{"compound": "amorphous indium gallium zinc oxide (In:Ga:Zn = 4:1:1 in atomic ratio) with interstitial chlorine", "system": "at a site where it rests at charge -1 as a chloride ion, with Cl bonded to In at 2.60 Å, In at 2.77 Å, In at 2.85 Å, In at 2.87 Å, Fermi level at the conduction band minimum, against ½Cl2", "method": "HISS", "remark": "a learned potential made the glass; not checked against measurements; one site in one model", "formation energy in charge state -1 [eV]": -0.68}
{"compound": "clean Cu(111)", "system": "Ti atom (bonded to 4 O) of intact adsorbed Ti(OiPr)4, 0.67 nm⁻² coverage", "method": "PBEsol ΔSCF on r2SCAN+rVV10 geometries", "remark": "not checked against measurements; less sure for a transition metal in a compound", "core-level Ti 2p3/2 binding-energy shift (relative to Ti bonded to 4 O in gaseous Ti(OiPr)4, after adding the adsorbate-free surface's work function) [eV]": -0.84}
{"compound": "TiSi2O6 in the amorphous state", "system": "one Ar atom, most stable site in a single supercell, center 3.26 Å from the nearest unperturbed host atom, shortest guest–host distance d(Ar–O) = 3.33 Å", "method": "r2SCAN on r2SCAN+rVV10 geometries", "remark": "not checked against measurements; a learned potential made the glass; bonds of the glass change", "E(host + dissolved gas) − E(host) − E(free gas) [eV]": -0.05}
{"compound": "B4 zinc oxide", "system": "C interstitial defect (C_i), charge state +1, 1 unpaired electron", "method": "r²SCAN", "d(C–O) to the closest O atom [angstrom]": 1.22, "distance between C and its 2 nearest Zn neighbours [angstrom]": 2.04}
{"compound": "La2O3(0001) (hexagonal, hydroxylated, 10.0 OH/nm²)", "system": "surface O atom (bonded to H and 2 La; accepting an H bond from N; 0.1 Å above the adsorbate-free surface's top heavy atom) beside intact adsorbed aniline, 0.83 nm⁻² coverage", "method": "r2SCAN ΔSCF on r2SCAN+rVV10 geometries", "remark": "its lab check passed, but had no case like this; one of several forms of this termination; the surface is metastable, as it has a lower form; a bond of the surface opens; a little less sure, as it converged slowly", "O 1s BE (vs. E_vac of the adsorbate-free surface, one-point calibration to experiment) [eV]": 534.54}
{"compound": "TS of the protolysis W(OH)2Cl4(g) + H2O(g) → W(OH)3Cl3(g) + HCl(g)", "system": "singlet PES", "method": "ωB97X-D3(BJ)", "breaking W–Cl bond length [angstrom]": 2.79, "bond order (Mayer) of the W–Cl bond undergoing cleavage": 0.46, "breaking H–O bond length [angstrom]": 1.37, "bond order (Mayer) of the H–O bond undergoing cleavage": 0.22, "incipient W–O bond distance [angstrom]": 2.02, "MBO(W···O) for the bond being formed": 0.86}
{"compound": "dinickel silicide (Ni2Si)", "space_group": "Pnma, no. 62", "system": "Mo atom occupying a Si lattice site (MoSi)", "method": "RPBE on r2SCAN geometries", "remark": "not checked against measurements", "solution energy of Mo relative to bulk Mo and bulk Si [eV]": 2.69}
{"compound": "LaAlO3 in the amorphous state", "system": "one Ar atom, at one cell's bottleneck, in a ring of 1 Al, 4 La and 5 O atoms, centred 1.65 Å from the nearest atom of the undisturbed glass, closest contact Ar to O 2.60 Å", "method": "rev-vdW-DF2 on r2SCAN+rVV10 geometries", "remark": "not checked against measurements; a learned potential made the glass; bonds of the glass change", "activation energy for permeation, from the gas phase to the top of the easiest path through the glass [eV]": 2.79, "activation energy for diffusion, from the most stable site to the top of the easiest path through the glass [eV]": 1.87}
{"compound": "Ga2O3 in the amorphous state", "system": "O atom (bonded to 4 Ga; to 3 Ga without the defect; 2.76 Å from the defect) at an O vacancy holding one H (charge -1; as H on metal; the missing O was bonded to 3 Ga; nearest metals Ga at 1.6 Å, Ga at 1.9 Å, Ga at 2.1 Å, Ga at 3.2 Å and Ga at 3.4 Å)", "method": "r²SCAN", "remark": "not checked against measurements; a learned potential made the glass; metals trap two of the electrons; without the cell's charged background, about 0.2 eV higher per unit of positive charge; with the core hole its sign may differ", "O 1s BE shift (initial state only) vs. mean O BE of the defect-free film [eV]": 0.31, "O 1s binding energy shift without final-state effects, relative to the same atom in the absence of the defect [eV]": -0.16}
{"compound": "(101) face of α-cristobalite (SiO2) bearing 4.9 single silanols (≡Si–OH) per square nanometre", "system": "reaction O-SiHCl2* + H2O2 → O-SiHCl(OOH)* + HCl (co-reactant's ligand exchange; following O-H* + SiHCl3 → O-SiHCl2* + HCl; the grafted Si is bonded to one O of the surface), cell area 1.63 nm²", "method": "rev-vdW-DF2//r2SCAN+rVV10", "remark": "not checked against measurements", "E_ads before reaction (negative = bound) [eV]": -0.62, "reaction energy from separated reactants to separated products [eV]": -0.13, "ΔE from infinitely separated reactants to infinitely separated products for the best of the sites tested [eV]": -0.28, "ΔE (separated reactants → adsorbed products, before desorption) [eV]": -0.48, "volatile by-product desorption energy [eV]": 0.35}
{"compound": "interstitial Li in amorphous Ru46W28N26", "system": "relaxed from the largest voids, site-averaged", "method": "r²SCAN", "remark": "a learned potential made the glass", "QTAIM charge of Li at the saddle point of the hop with the smallest migration barrier [e]": 0.84, "volume of the Bader basin of Li at the easiest hop's saddle [Å^3]": 2.6, "Li magnetic moment at the saddle point of the easiest hop [μB]": 0, "d_NN(Li) at the saddle point of the lowest-barrier hop [angstrom]": 1.85}
{"compound": "Hf0.5Zr0.5O2/SiO2 bilayer on (001) silicon", "system": "Si atom (bonded to 3 O at 1.66 to 1.69 Å and 1 Zr at 3.09 Å; 1.4 Å from the defect's centre; 0.2 Å into the amorphous SiO2 from the SiO2/Hf0.5Zr0.5O2 interface nearest the channel's lower face) at an O vacancy (charge 0; 0.9 Å into the amorphous Hf0.5Zr0.5O2 from the SiO2/Hf0.5Zr0.5O2 interface nearest the channel's lower face) in a stack", "method": "HSE06 ΔSCF", "remark": "atoms' shifts narrowly missed their lab check; one small model of the interface; the frozen core made Si's shifts 12% too large in test molecules", "XPS binding-energy shift of Si 2p from the same atom's defect-free value [eV]": -1.55}